Computed values

compound; case; theory; remark; quadrupole coupling C_Q of ⁷¹Ga [MHz]
InGaZnO4 in the amorphous state; "Ga atom (bonded to 5 O; 3.26 Å from the defect) at interstitial H (charge -1; as H on metal; nearest metals Ga at 1.6 Å, Zn at 2.0 Å, Ga at 2.8 Å, In at 3.0 Å and Ga at 3.3 Å)"; LAK on r2SCAN geometries; "such values missed their lab check; a learned potential made the glass; usually not the lowest form at this charge; includes a lasting rearrangement of the glass"; 24.9